Calculated properties

The band of the Zr-O stretch of OH bonded to Zr (the lower in wavenumber of 2 such; 2 modes per cell) at the reacting site before the step Zr-O-H* + Hf(NMe2)4 → Zr-O-Hf(NMe2)3* + HNMe2 (earlier: ZrCl4 binds at O-H and loses Cl as HCl, then H2O replaces the grafted group's Cl with OH, releasing HCl (three times)) on (101) surface of α-cristobalite SiO$_{2}$ with 4.9 Q³ silanols/nm² (simulation cell of 1.6 nm²) was studied in PBEsol (remark: not checked against measurements; less sure, as it couples to atoms that were held), where its IR intensity per cell with the field normal to the surface equals 5.0 km/mol.